First-principles data

ZrPtIn in F-43m was studied in PBEsol, where its ΔEf equals -0.72 eV/atom.

Sc2TiRu3Si3 in Amm2 was studied in r²SCAN+rVV10, where its ΔEf equals -0.96 eV/atom.

Within LDA, PdF5 in C2/c is found to have a ΔEf of -1.37 eV/atom.

Within r2SCAN, HfV2MoO6 in R3 is found to have a ΔEf of -2.59 eV/atom.

TlCuHfS3 in Cmcm was studied in PBEsol, where its ΔEf equals -1.04 eV/atom.

TiNiGeSi in Pmn2_1 was studied in vdW-DF-cx (remark: doubtful: it includes the strain energy of another functional's geometry), where its ΔEf equals -0.43 eV/atom.

VNiGe in Pnma was studied in PET-OMat-S (machine-learned potential), where its ΔEf equals -0.35 eV/atom.

Within HSE06, HfNi3Ge2 in P6_3/mmc (remark: doubtful: it includes the strain energy of another functional's geometry) is found to have a ΔEf of -0.52 eV/atom.

Pt2SSe2Te in P2_1 was studied in LDA, where its ΔEf equals -0.28 eV/atom.

Within PBEsol, Zr6CuGaGe in P-6 is found to have a ΔEf of -0.44 eV/atom.

Within BLYP, Hf4Pd in I4/mmm (remark: doubtful: it includes the strain energy of another functional's geometry) is found to have a ΔEf of -0.27 eV/atom.

CsTaAsPO8 in Cm was studied in HSE06, where its ΔEf equals -2.29 eV/atom.

YNiZn4 in P-6m2 was studied in BEEF-vdW (remark: doubtful: it includes the strain energy of another functional's geometry), where its ΔEf equals -0.32 eV/atom.

A 2D form of Bi2SbGaTe6 in Pm (1 layer) was studied in r²SCAN+rVV10, where its ΔEf equals -0.13 eV/atom.

BaInGa2Ge in C2 was studied in mBEEF (remark: doubtful: it includes the strain energy of another functional's geometry), where its ΔEf equals -0.40 eV/atom.

HfZrVTe4Se2 in P1 was studied in HSE06+D3(BJ) (remark: doubtful: it includes the strain energy of another functional's geometry), where its ΔEf equals -0.96 eV/atom.